Simulation summary

At the GGA-PBEsol level, a trigonal AlGa5N3As3(10-10) slab (P31m) (5.3 Å thick film) shows an E_vac − E_CBM of 4.37 eV. According to BEEF-vdW, an orthorhombic Cd5S2Se3(100) slab (Imm2) (8.5 Å thick film) has an E_vac − E_CBM of 4.56 eV. At the GGA-PBEsol level, the (010) surface of Rb2LiVS4 (Fddd) (9.8 Å film) shows an E_vac − E_CBM of 4.32 eV. According to HSE06, an orthorhombic BeSiN2(100) slab (12.4 Å thick film) has an E_vac − E_CBM of 2.73 eV. At the PBEsol+D3 level, a 2D sheet of Mg2SeI2 shows an E_vac − E_CBM of 3.49 eV. According to r²SCAN, a tetragonal CrBO4(100) slab (I-4) (4.6 Å thick film) has an E_vac − E_CBM of 6.70 eV. According to HSE06, a 2D sheet of monoclinic GaTaOCl4 (C2) (1 ML) has an E_vac − E_CBM of 4.73 eV. According to HSE06+D3, a 2D sheet of monoclinic SnZrSe4 (P21/m) (1 ML) has an E_vac − E_CBM of 5.03 eV. According to HSE06, an orthorhombic ZrFe2SrO6(110) slab (Pmn21) (8.8 Å thick film) (remark: not the ground state; doubtful: the cells may be in different spin or electronic states, so their differences needn't come from the stated change) has an E_vac − E_CBM of 3.24 eV. According to HSE06@PBE, an orthorhombic Cd2SeTe(100) slab (Pmn21) (8.9 Å thick film) has an E_vac − E_CBM of 3.91 eV. According to r2SCAN+D3(BJ), an orthorhombic ZnCdMgSe3(010) slab (Imm2) (4.2 Å thick film) has an E_vac − E_CBM of 3.46 eV. According to SCAN+rVV10, a monoclinic Hg5BeTe6(010) slab (Cm) (20.2 Å thick film) has an E_vac − E_CBM of 4.67 eV.